DFT results

BaMgB2O5 (C2)
functional: r2SCAN+rVV10
wavenumber of the softest optical phonon: 119 cm⁻¹
highest Γ-point phonon frequency including LO–TO splitting: 1489 cm⁻¹
combined spectral width of the hyperbolic regions: 551 cm⁻¹

Mg(OH)Cl (magnesium hydroxychloride) (R3m)
functional: time-dependent LDA
energy of the dominant peak in the electron energy-loss spectrum from time-dependent DFT: 20.5 eV